Within HSE06-D3(BJ) on r2SCAN+rVV10 geometries, a bilayer of H-WSTe (Te-W-S from the bottom) on H-WSTe (S-W-Te from the bottom) midway between AbA BcB and AbA CaC stacking (sites lettered from the bottom, anions in capitals) (remark: not checked against measurements; sensitive to the layer spacing, which this method didn't relax) is found to have an energy relative to AbA BcB stacking of 29.85 meV per unit cell. a bilayer of H-WSeTe (Se-W-Te from the bottom) on H-WSeTe (Te-W-Se from the bottom) in AbA AbA stacking (sites lettered from the bottom, anions in capitals) was studied in LDA (remark: not checked against measurements), where its energy relative to AbA BcB stacking equals 83.83 meV per unit cell and its vertical distance between the nearest atomic planes of adjacent layers equals 3.778 Å. Within optB86b-vdW, a two-layer WSSe stack with atomic planes S, W, Se, Se, W, S from bottom to top, in the intermediate stacking halfway between AbA BcB and AbA CaC (at -2% biaxial strain, sites lettered from the bottom, anions in capitals) (remark: not checked against measurements; sensitive to the choice of valence shells) is found to have an energy relative to AbA BcB stacking of 12.65 meV per unit cell and a vertical distance between the nearest atomic planes of adjacent layers of 3.383 Å. Within optB86b-vdW, a bilayer of H-MoSeTe (Se-Mo-Te from the bottom) on H-MoSeTe (Te-Mo-Se from the bottom) midway between AbA BcB and AbA CaC stacking (sites lettered from the bottom, anions in capitals) (remark: not checked against measurements; sensitive to the choice of valence shells) is found to have an energy relative to AbA BcB stacking of 20.12 meV per unit cell and a vertical distance between the nearest atomic planes of adjacent layers of 3.201 Å.